First-principles data

| Crystal | Space group | Method | Hole mass (harmonic mean over directions) [m_e] |
|---|---|---|---|
| ordered Ge$_{0.4}$Si$_{0.6}$ | R$\bar{3}$m | r²SCAN+SOC | 0.172 |